Simulation summary

OH-terminated amorphous Al$_2$O$_3$ (7.2 OH nm⁻²), reaction [C6H5N]H* + Mo(NMe2)4 → [C6H5N]Mo(NMe2)3* + HNMe2 (Mo(NMe2)4 = tetrakis(dimethylamido)molybdenum) at a full inhibitor layer of aniline (bound by aniline + OH* → C6H6N* + H2O; 4.5 per nm²), 10 Pa gas pressure, 1.11 nm² cell | transition-state theory on rev-vdW-DF2//r2SCAN+rVV10 (remark: not checked against measurements; from a constrained structure, not a true saddle; one patch of a glass that a learned potential made; the final products' energy is unknown; the slab has a lower form; with estimated vibrations) | log10 of the net rate per site in s⁻¹, ignoring competing reactions (150 °C): -71.0 | log10 of the net rate per site in s⁻¹, ignoring competing reactions (250 °C): -58.4 | log10 of the net rate per site in s⁻¹, ignoring competing reactions (350 °C): -49.9
clean TiN(100), reaction Ru(dmbd)(CO)3 → Ru(dmbd)(CO)2* + CO* (Ru(dmbd)(CO)3 = tricarbonyl(2,3-dimethylbutadiene)ruthenium), 10 Pa gas pressure, 1.16 nm² cell | transition-state theory on r2SCAN+rVV10 (remark: this method missed its lab check on sticking probabilities; the product can fall back, so it assumes a further step that takes 1 s; with estimated vibrations) | log10 of the net rate per site in s⁻¹, ignoring competing reactions (150 °C): -3.3 | log10 of the net rate per site in s⁻¹, ignoring competing reactions (250 °C): -2.7 | log10 of the net rate per site in s⁻¹, ignoring competing reactions (350 °C): -4.4 | log10 of the net rate per site in s⁻¹, ignoring competing reactions (450 °C): -6.0
OH-terminated amorphous SiO$_2$ (4.1 OH nm⁻²), reaction [C7H17NO2Si]H* + MoO2Cl2 → [C7H17NO2Si]MoO2Cl* + HCl at a full inhibitor layer of (3-aminopropyl)triethoxysilane (bound by APTES + H* → SiC7H18NO2* + C2H6O; 1.4 per nm²), 10 Pa gas pressure, 1.45 nm² cell | transition-state theory on rev-vdW-DF2//r2SCAN+rVV10 (remark: not checked against measurements; one patch of a glass that a learned potential made; the slab has a lower form; with estimated vibrations) | log10 of the net rate per site in s⁻¹, ignoring competing reactions (250 °C): -4.2 | log10 of the net rate per site in s⁻¹, ignoring competing reactions (400 °C): -3.3 | log10 of the net rate per site in s⁻¹, ignoring competing reactions (550 °C): -2.7
a-Si$_3$N$_4$ with 4.3 NH$_2$/nm² and 4.3 NH/nm², reaction N-H* + MoOF4 → N-MoOF3* + HF at a full inhibitor layer of acetic acid (bound by AcOH + NH2* → C2H3O2* + NH3; 4.3 per nm²), less one molecule per cell,, 10 Pa gas pressure, 1.16 nm² cell | transition-state theory on optB88-vdW//r2SCAN+rVV10 (remark: not checked against measurements; its edge-sharing tetrahedra may be unusually reactive; one patch of a glass that a learned potential made; the slab has a lower form; with estimated vibrations) | log10 of the net rate per site in s⁻¹, ignoring competing reactions (250 °C): 1.1 | log10 of the net rate per site in s⁻¹, ignoring competing reactions (400 °C): 0.9 | log10 of the net rate per site in s⁻¹, ignoring competing reactions (550 °C): 0.8